First-principles data

Q: What does transition-state theory on ωB97M(2)//PBE0-D3(BJ) give for the gas-phase reaction GaMe2(NEtMe) → GaMe2(NHMe) + C2H4 (remark: not checked against measurements)?
A: The log10 k_uni (s⁻¹) in the high-pressure limit at 200 °C is -18.6, the log10 k_uni (s⁻¹) in the high-pressure limit at 300 °C is -13.0 and the log10 k_uni (s⁻¹) in the high-pressure limit at 400 °C is -9.0.

Q: What does transition-state theory on ωB97M(2)//ωB97M-V give for the gas-phase reaction Mo(O)HF2 → MoOF + HF (remark: not checked against measurements; the saddle lies below the separated products; the products need a change of spin)?
A: The log10 k_uni (s⁻¹) in the high-pressure limit at 200 °C is -11.5, the log10 k_uni (s⁻¹) in the high-pressure limit at 300 °C is -7.1 and the log10 k_uni (s⁻¹) in the high-pressure limit at 400 °C is -4.0.

Q: What does transition-state theory on r2SCAN-D4//PBE0-D3(BJ) give for the gas-phase reaction GaMe2(OiPr) → GaHMe2 + Me2CO (remark: not checked against measurements; the saddle lies below the separated products)?
A: The log10 k_uni (s⁻¹) in the high-pressure limit at 200 °C is 1.2, the log10 k_uni (s⁻¹) in the high-pressure limit at 300 °C is 3.2 and the log10 k_uni (s⁻¹) in the high-pressure limit at 400 °C is 4.7.

Task: estimate the transition-state theory on r2SCAN-D4//PBE0-D3(BJ) result for the gas-phase reaction Ti(NMe2)3(OMe) → TiH(NMe2)3 + HCHO (remark: not checked against measurements; the saddle lies below the separated products).
Answer: log10 k_uni (s⁻¹) in the high-pressure limit at 200 °C -14.7, log10 k_uni (s⁻¹) in the high-pressure limit at 300 °C -9.9 and log10 k_uni (s⁻¹) in the high-pressure limit at 400 °C -6.6

Q: What does transition-state theory on ωB97M-V//PBE0-D3(BJ) give for the gas-phase reaction Y(OiPr)3 → Y(OH)(OiPr)2 + propene (remark: not checked against measurements)?
A: The log10 k_uni (s⁻¹) in the high-pressure limit at 200 °C is -17.8, the log10 k_uni (s⁻¹) in the high-pressure limit at 300 °C is -12.4 and the log10 k_uni (s⁻¹) in the high-pressure limit at 400 °C is -8.5.

Q: What does transition-state theory on r2SCAN-D4//PBE0-D3(BJ) give for the gas-phase reaction Zr(NHtBu)4 → Zr(NH2)(NHtBu)3 + Me2C=CH2 (remark: not checked against measurements)?
A: The log10 k_uni (s⁻¹) in the high-pressure limit at 200 °C is -15.8, the log10 k_uni (s⁻¹) in the high-pressure limit at 300 °C is -10.7 and the log10 k_uni (s⁻¹) in the high-pressure limit at 400 °C is -7.1.

Q: What does transition-state theory on ωB97M(2)//PBE0-D3(BJ) give for the gas-phase reaction HfCl3(NiPr2) → HfHCl3 + iPrN=CMe2 (remark: not checked against measurements; the saddle lies below the separated products)?
A: The log10 k_uni (s⁻¹) in the high-pressure limit at 200 °C is -5.8, the log10 k_uni (s⁻¹) in the high-pressure limit at 300 °C is -2.4 and the log10 k_uni (s⁻¹) in the high-pressure limit at 400 °C is 0.0.

Task: estimate the transition-state theory on ωB97M-V//PBE0-D3(BJ) result for the gas-phase reaction GaH2(nPr) → GaH3 + propene (remark: not checked against measurements).
Answer: log10 k_uni (s⁻¹) in the high-pressure limit at 200 °C -1.5, log10 k_uni (s⁻¹) in the high-pressure limit at 300 °C 1.0 and log10 k_uni (s⁻¹) in the high-pressure limit at 400 °C 2.7

Task: estimate the transition-state theory on PBE0-D3(BJ) result for the gas-phase reaction IrHBr2 → IrBr + HBr (remark: not checked against measurements; the saddle lies below the separated products; spin-orbit coupling is treated only roughly).
Answer: log10 k_uni (s⁻¹) in the high-pressure limit at 200 °C -12.5, log10 k_uni (s⁻¹) in the high-pressure limit at 300 °C -7.5 and log10 k_uni (s⁻¹) in the high-pressure limit at 400 °C -3.9

Q: What does transition-state theory on r2SCAN-D4//PBE0-D3(BJ) give for the gas-phase reaction Sn(iPr)(NMe2)3 → SnH(iPr)(NMe2)2 + MeN=CH2 (remark: not checked against measurements)?
A: The log10 k_uni (s⁻¹) in the high-pressure limit at 200 °C is -10.8, the log10 k_uni (s⁻¹) in the high-pressure limit at 300 °C is -6.6 and the log10 k_uni (s⁻¹) in the high-pressure limit at 400 °C is -3.6.

Q: What does transition-state theory on ωB97M(2)//PBE0-D3(BJ) give for the gas-phase reaction In(NEt2) → InH + EtN=CHMe (remark: not checked against measurements; the saddle lies below the separated products)?
A: The log10 k_uni (s⁻¹) in the high-pressure limit at 200 °C is 0.1, the log10 k_uni (s⁻¹) in the high-pressure limit at 300 °C is 2.6 and the log10 k_uni (s⁻¹) in the high-pressure limit at 400 °C is 4.3.

Q: What does transition-state theory on ωB97M-V give for the gas-phase reaction W(NtBu)2(OtBu)2 → W(NtBu)2(OH)(OtBu) + Me2C=CH2 (remark: not checked against measurements)?
A: The log10 k_uni (s⁻¹) in the high-pressure limit at 200 °C is -10.3, the log10 k_uni (s⁻¹) in the high-pressure limit at 300 °C is -6.0 and the log10 k_uni (s⁻¹) in the high-pressure limit at 400 °C is -3.0.

Task: estimate the transition-state theory on ωB97M(2)//PBE0-D3(BJ) result for the gas-phase reaction GaCl2(NHiPr) → GaCl2(NH2) + propene (remark: not checked against measurements; the program warned about an electronic state).
Answer: log10 k_uni (s⁻¹) in the high-pressure limit at 200 °C -22.5, log10 k_uni (s⁻¹) in the high-pressure limit at 300 °C -16.2 and log10 k_uni (s⁻¹) in the high-pressure limit at 400 °C -11.8

Q: What does transition-state theory on CCSD(T)//PBE0-D3(BJ) give for the gas-phase reaction SiMe3(NEtMe) → SiMe3(NHMe) + C2H4 (remark: not checked against measurements)?
A: The log10 k_uni (s⁻¹) in the high-pressure limit at 200 °C is -17.5, the log10 k_uni (s⁻¹) in the high-pressure limit at 300 °C is -12.2 and the log10 k_uni (s⁻¹) in the high-pressure limit at 400 °C is -8.4.

Q: What does transition-state theory on r2SCAN-D4//ωB97M-V give for the gas-phase reaction SiH3Cl → SiH2 + HCl (remark: not checked against measurements; the saddle lies below the separated products)?
A: The log10 k_uni (s⁻¹) in the high-pressure limit at 200 °C is -19.2, the log10 k_uni (s⁻¹) in the high-pressure limit at 300 °C is -12.8 and the log10 k_uni (s⁻¹) in the high-pressure limit at 400 °C is -8.4.

Task: estimate the transition-state theory on ωB97M(2)//PBE0-D3(BJ) result for the gas-phase reaction Sb(OiPr)3 → Sb(OH)(OiPr)2 + propene (remark: not checked against measurements).
Answer: log10 k_uni (s⁻¹) in the high-pressure limit at 200 °C -13.5, log10 k_uni (s⁻¹) in the high-pressure limit at 300 °C -8.8 and log10 k_uni (s⁻¹) in the high-pressure limit at 400 °C -5.4

Q: What does transition-state theory on CCSD(T)//PBE0-D3(BJ) give for the gas-phase reaction HfEt(OMe)3 → HfH(OMe)3 + C2H4 (remark: not checked against measurements)?
A: The log10 k_uni (s⁻¹) in the high-pressure limit at 200 °C is -4.2, the log10 k_uni (s⁻¹) in the high-pressure limit at 300 °C is -1.2 and the log10 k_uni (s⁻¹) in the high-pressure limit at 400 °C is 0.9.

Task: estimate the transition-state theory on r2SCAN-D4//PBE0-D3(BJ) result for the gas-phase reaction TaF4(NiPr2) → TaF4(NHiPr) + propene (remark: not checked against measurements).
Answer: log10 k_uni (s⁻¹) in the high-pressure limit at 200 °C -11.1, log10 k_uni (s⁻¹) in the high-pressure limit at 300 °C -6.7 and log10 k_uni (s⁻¹) in the high-pressure limit at 400 °C -3.6

Q: What does transition-state theory on ωB97M(2)//PBE0-D3(BJ) give for the gas-phase reaction ZnH(OSiMe3) → Zn + SiMe3(OH) (remark: not checked against measurements)?
A: The log10 k_uni (s⁻¹) in the high-pressure limit at 200 °C is -18.6, the log10 k_uni (s⁻¹) in the high-pressure limit at 300 °C is -13.0 and the log10 k_uni (s⁻¹) in the high-pressure limit at 400 °C is -9.0.

Task: estimate the transition-state theory on r2SCAN-D4//PBE0-D3(BJ) result for the gas-phase reaction AsH2(iBu) → AsH3 + Me2C=CH2 (remark: not checked against measurements).
Answer: log10 k_uni (s⁻¹) in the high-pressure limit at 200 °C -12.6, log10 k_uni (s⁻¹) in the high-pressure limit at 300 °C -8.0 and log10 k_uni (s⁻¹) in the high-pressure limit at 400 °C -4.8

Q: What does transition-state theory on ωB97M(2)//PBE0-D3(BJ) give for the gas-phase reaction SbH2(NEtMe) → SbH2(NHMe) + C2H4 (remark: not checked against measurements)?
A: The log10 k_uni (s⁻¹) in the high-pressure limit at 200 °C is -16.3, the log10 k_uni (s⁻¹) in the high-pressure limit at 300 °C is -11.1 and the log10 k_uni (s⁻¹) in the high-pressure limit at 400 °C is -7.4.

Task: estimate the transition-state theory on PBE0-D3(BJ) result for the gas-phase reaction ZrCp(OtBu)3 → ZrCp(OH)(OtBu)2 + Me2C=CH2 (remark: not checked against measurements).
Answer: log10 k_uni (s⁻¹) in the high-pressure limit at 200 °C -14.3, log10 k_uni (s⁻¹) in the high-pressure limit at 300 °C -9.5 and log10 k_uni (s⁻¹) in the high-pressure limit at 400 °C -6.2

Q: What does transition-state theory on PBE0-D3(BJ) give for the gas-phase reaction SiMe3(vinyl) → SiHMe3 + C2H2 (remark: not checked against measurements)?
A: The log10 k_uni (s⁻¹) in the high-pressure limit at 200 °C is -26.5, the log10 k_uni (s⁻¹) in the high-pressure limit at 300 °C is -19.5 and the log10 k_uni (s⁻¹) in the high-pressure limit at 400 °C is -14.5.

Q: What does transition-state theory on ωB97M-V//PBE0-D3(BJ) give for the gas-phase reaction BiH2(NiPr2) → BiH2(NHiPr) + propene (remark: not checked against measurements)?
A: The log10 k_uni (s⁻¹) in the high-pressure limit at 200 °C is -14.6, the log10 k_uni (s⁻¹) in the high-pressure limit at 300 °C is -9.6 and the log10 k_uni (s⁻¹) in the high-pressure limit at 400 °C is -6.1.

Task: estimate the transition-state theory on PBE0-D3(BJ)//ωB97M-V result for the gas-phase reaction Pb(OEt)4 → Pb(OH)(OEt)3 + C2H4 (remark: not checked against measurements).
Answer: log10 k_uni (s⁻¹) in the high-pressure limit at 200 °C -11.3, log10 k_uni (s⁻¹) in the high-pressure limit at 300 °C -6.9 and log10 k_uni (s⁻¹) in the high-pressure limit at 400 °C -3.7

Q: What does transition-state theory on ωB97M(2)//PBE0-D3(BJ) give for the gas-phase reaction In(nPr)Cl2 → InHCl2 + propene (remark: not checked against measurements)?
A: The log10 k_uni (s⁻¹) in the high-pressure limit at 200 °C is -8.6, the log10 k_uni (s⁻¹) in the high-pressure limit at 300 °C is -4.8 and the log10 k_uni (s⁻¹) in the high-pressure limit at 400 °C is -2.1.

Task: estimate the transition-state theory on ωB97M-V//PBE0-D3(BJ) result for the gas-phase reaction TiHCl3 → TiCl2 + HCl (remark: not checked against measurements; spin-contaminated; the products need a change of spin).
Answer: log10 k_uni (s⁻¹) in the high-pressure limit at 200 °C -7.9, log10 k_uni (s⁻¹) in the high-pressure limit at 300 °C -4.0 and log10 k_uni (s⁻¹) in the high-pressure limit at 400 °C -1.3

Q: What does transition-state theory on PBE0-D3(BJ) give for the gas-phase reaction IrHCl2 → IrCl + HCl (remark: not checked against measurements; the saddle lies below the separated products; spin-orbit coupling is treated only roughly)?
A: The log10 k_uni (s⁻¹) in the high-pressure limit at 200 °C is -11.0, the log10 k_uni (s⁻¹) in the high-pressure limit at 300 °C is -6.2 and the log10 k_uni (s⁻¹) in the high-pressure limit at 400 °C is -2.9.

Q: What does transition-state theory on ωB97M(2)//PBE0-D3(BJ) give for the gas-phase reaction V(OiPr)4 → V(OH)(OiPr)3 + propene (remark: not checked against measurements)?
A: The log10 k_uni (s⁻¹) in the high-pressure limit at 200 °C is -13.4, the log10 k_uni (s⁻¹) in the high-pressure limit at 300 °C is -8.6 and the log10 k_uni (s⁻¹) in the high-pressure limit at 400 °C is -5.2.

Task: estimate the transition-state theory on r2SCAN-D4//PBE0-D3(BJ) result for the gas-phase reaction P(NHtBu)3 → P(NH2)(NHtBu)2 + Me2C=CH2 (remark: not checked against measurements).
Answer: log10 k_uni (s⁻¹) in the high-pressure limit at 200 °C -16.8, log10 k_uni (s⁻¹) in the high-pressure limit at 300 °C -11.5 and log10 k_uni (s⁻¹) in the high-pressure limit at 400 °C -7.7

Q: What does transition-state theory on ωB97M(2)//PBE0-D3(BJ) give for the gas-phase reaction W(OEt)6 → W(OH)(OEt)5 + C2H4 (remark: not checked against measurements)?
A: The log10 k_uni (s⁻¹) in the high-pressure limit at 200 °C is -14.2, the log10 k_uni (s⁻¹) in the high-pressure limit at 300 °C is -9.3 and the log10 k_uni (s⁻¹) in the high-pressure limit at 400 °C is -5.8.

Task: estimate the transition-state theory on ωB97M(2)//PBE0-D3(BJ) result for the gas-phase reaction Se(OEt)2 → SeH(OEt) + MeCHO (remark: not checked against measurements).
Answer: log10 k_uni (s⁻¹) in the high-pressure limit at 200 °C -8.5, log10 k_uni (s⁻¹) in the high-pressure limit at 300 °C -4.7 and log10 k_uni (s⁻¹) in the high-pressure limit at 400 °C -2.0